First-principles data

At the DFT (PBEsol) level, wulfenite (PbMoO4) (I41/a) shows a formation energy of -1.85 eV/atom. In experiments on it, the formation enthalpy is -1053.1 kJ/mol (tetragonal, 298 K).
At the TPSS level, antifluorite Li$_2$S (remark: doubtful: it includes the strain energy of another functional's geometry) shows a formation energy of -1.43 eV/atom. In the lab, Li2S (Fm-3m) shows a formation enthalpy of -446 kJ/mol (298 K).